DFT results

NbWS2Se2 in Pmm2, Cl substituting for Se (next to 1 Nb and 2 W), 12.5% Cl | GFN1-xTB (tight binding) | DOS within ~0.4 eV of E_F: 0.452 states/eV per atom
orthorhombic PRuZr | PBEsol | DOS within ~0.4 eV of E_F: 0.551 states/eV per atom
AuCu3-type Pt3Y, Va_Pt^{0} center, 32-atom cell | LAK | DOS within ~0.4 eV of E_F: 0.529 states/eV per atom
hexagonal C2MoTa in P-6m2, no. 187 | LDA | DOS within ~0.4 eV of E_F: 0.518 states/eV per atom